Calculations on Cr2Te3 (P-31c) with DFT (r2SCAN) yield a density of states at the Fermi level with spin-orbit coupling of 0.23 per eV per atom.
Calculations on a self-trapped electron in Mg2ZnO3 (Cmc21) with DFT (r2SCAN) (remark: no self-trapped carrier was found) yield a trapping energy E_trap of 0.00 eV.
With r2SCAN with HSE06 band edges, we obtain for Tm on Mg's site in Mg3V2O8 (R-3m) a zero-phonon line for hole capture in charge state 0 of 3.97 eV, a reorganisation energy λ for hole capture by a centre of charge 0 of 0.40 eV, an average phonon energy ⟨ħω⟩ for hole trapping at a defect of charge 0 of 92 meV, a HR factor S, lower limit (h⁺ capture, charge state 0) of 4.3, a ΔE_b (classical, nonradiative hole capture, q = 0) of 8.04 eV and a free-to-bound emission peak (radiative hole capture, initial q = 0) of 3.58 eV.
With r2SCAN with HSE06 band edges, we obtain for an O-site vacancy (VO) in Al2Ge2O7 (#15) (Wyckoff position 4e at (0, 0.67, 0.25)) a zero-phonon line for hole capture in charge state -1 of 5.09 eV, a reorganisation energy λ for hole capture by a centre of charge -1 of 1.17 eV, an average phonon energy ⟨ħω⟩ for hole trapping at a defect of charge -1 of 71 meV, a HR factor S, lower limit (h⁺ capture, charge state -1) of 16.4, a ΔE_b (classical, nonradiative hole capture, q = -1) of 3.30 eV and a free-to-bound emission peak (radiative hole capture, initial q = -1) of 3.92 eV.
With r2SCAN+rVV10, we obtain for a (010)-oriented surface of SrLa3Te4 (#65) (terminated by La2Te2 over SrLaTe2) a work function φ of 2.6 eV.
With r2SCAN with HSE06 band edges, we obtain for F at the O position (FO) in beta-HfMo2O8 (8f position, fractional coordinates 0.09, 0.11, 0.58, synthesis conditions most favouring the defect) (remark: further charges may be stable) a formation energy for E_F in the middle of the band gap of -0.04 eV.
With hybrid DFT (HSE06), we obtain for the N–P complex (NO–PSi) in α-quartz SiO2 a binding energy E_b (p-type limit, E_F = E_v, energy released on pairing) of -0.99 eV, a binding energy E_b (E_F = E_v + E_g/2, energy released on pairing) of 2.42 eV and a binding energy E_b (neutral defects, energy released on pairing) of 5.07 eV.
With r2SCAN+rVV10 with HSE06 band edges, we obtain for F at the Te position (FTe) in Nb2SiTe4 (#14) (4e (0.38, 0.52, 0.62), under optimal growth conditions for forming this defect) a defect formation energy of the +1 charge state for E_F at the valence band edge of 2.43 eV, a defect formation energy of the 0 charge state for E_F at the valence band edge of 2.40 eV and a defect formation energy of the -1 charge state for E_F at the valence band edge of 2.67 eV.